First-principles data

Task: estimate the r²SCAN result for Y2PdCu3Al4 in No. 115.
Answer: CIE L* 79, CIELAB a* 9, b* coordinate in CIELAB colour space 15 and chroma C* 18

Task: estimate the r²SCAN result for CaLa3Co in No. 221.
Answer: CIE L* 80, CIELAB a* -5, b* coordinate in CIELAB colour space 1 and chroma C* 5

Q: What does r²SCAN give for ZrCuAgIn in No. 216?
A: The CIE L* is 71, the CIELAB a* is 4, the b* coordinate in CIELAB colour space is -2 and the chroma C* is 5.

Q: What does r²SCAN give for LaPdAl5 in No. 123?
A: The CIE L* is 80, the CIELAB a* is 0.00, the b* coordinate in CIELAB colour space is -4 and the chroma C* is 4.

Task: estimate the r²SCAN result for YMg2Pt9 in No. 166.
Answer: CIE L* 84, CIELAB a* 0.00, b* coordinate in CIELAB colour space 5 and chroma C* 5

Task: estimate the r²SCAN+rVV10 result for BiIn4SnS8 in No. 160.
Answer: CIE L* 58, CIELAB a* 6, b* coordinate in CIELAB colour space -5 and chroma C* 8

Task: estimate the r²SCAN result for MoNi6Cu in No. 123.
Answer: CIE L* 87, CIELAB a* -1, b* coordinate in CIELAB colour space 1 and chroma C* 1

Q: What does r²SCAN give for Ti3Mn2Ir in No. 123?
A: The CIE L* is 79, the CIELAB a* is 2, the b* coordinate in CIELAB colour space is 1 and the chroma C* is 2.